antifluorite CoLi6O4 by r²SCAN+U -> shear modulus 61.6 GPa, Young's modulus 152 GPa, Poisson ratio 0.23, density 2.80 g/cm³, hydrostatic bulk modulus 94.3 GPa, universal anisotropy index 0.01
La4GeTeS2 (P2/m) by r²SCAN+rVV10 -> plasma frequency 3.24 eV, rms Fermi velocity 5.40 ×10⁵ m/s, resistivity times mean free path 26.7 ×10⁻¹⁶ Ω m², lowest plasma frequency 2.91 eV, highest plasma frequency 3.63 eV, resistivity times mean free path along best axis 22.4 ×10⁻¹⁶ Ω m²
C6H4Cl2N2O2 (P2_1/c) by r²SCAN+rVV10 -> distance to the next valence band 0.00 eV
N2H8SnF6 (P-3m1) by r²SCAN+rVV10 -> mean Bader charge (N) -1.14 e, mean Bader charge (H) 0.51 e, mean Bader charge (Sn) 2.82 e, mean Bader charge (F) -0.77 e
strontium lanthanum silicide SrLaSi2 (Cmcm) by r2SCAN -> resistivity times mean free path along worst axis 59.6 ×10⁻¹⁶ Ω m²
lanthanum scandium aluminum oxide La7ScAl8O24 (Pm-3m) by HSE06 -> calculated band gap with spin-orbit coupling 4.12 eV
Ca2AuGa3 intermetallic (Fmmm) by r2SCAN -> unscreened plasma energy of free electrons 4.90 eV, least unscreened plasma energy over polarisations 4.20 eV, lowest plasmon 12.44 eV, plasmonic quality −ε1/ε2 at 633 nm 0.11, sunlight absorbed by an opaque piece 36 %, daylight through a 10 nm film 27 %
CaTa2Ru3 intermetallic (P4/mmm) by r2SCAN -> wavelength (dip in reflectance) 440 nm, reflectance (dip in reflectance) 49 %
Ga2SeS2 (Cc) by r2SCAN -> band centre from the valence band top (filled shells, S 3p) -3.63 eV
magnesium platinum oxide Mg2PtO4 (Imma) by r2SCAN -> hole mass (along a) 1.3 m_e, hole mass (along c) 1.5 m_e, hole mass (along b) 2.8 m_e
Ac2RhBr (R-3m) by r²SCAN+rVV10 -> absorption of a small sphere in water (400 to 700 nm) 17 μm²/μm³, absorption of a small sphere in water (700 to 1350 nm) 8.6 μm²/μm³
cesium mercury vanadium bromide CsHg2VBr8 (P-1) by HSE06 -> calculated band gap 2.55 eV